Calculated properties

compound  symmetry  method  computed energy band gap [eV]  experiment
LiBr  F-43m  HSE  6.17  LiBr (Fm-3m): band gap = 7.9 eV
SnTcO4  I4_1md  HSE  2.26  -